DFT results

Within rVV10, Mn2GeBr6 (C2/m) is found to have an average volume per atom of 28 Å³/atom.